Computed values

Within r²SCAN, MgPd2Cu [P4/mmm, tetragonal] is found to have a net magnetic moment μ of 0.0 μB/atom. Within HSE, La2Mn2O3Se2 [I4/mmm, tetragonal] is found to have a net magnetic moment μ of 0.0 μB/atom. Within r²SCAN+rVV10, Cs2ZnO2 [I4/mmm] is found to have a net magnetic moment μ of 0.0 μB/atom. BeHf4Zr2Cl12 [P-1, triclinic] was studied in r²SCAN+rVV10, where its net magnetic moment μ equals 0.0 μB/atom.